First-principles data

Crystal & Symmetry & Case & Method & Result \\
\hline
In6P2As3Sb & Pmm2 & - & mTASK & effective mass of electrons 0.05 m₀ \\
Sb4O2S2TeSe & Cm & uniaxial [010] strain of +1% & HSE06+D3(BJ) & theoretical smallest direct gap 1.327 eV \\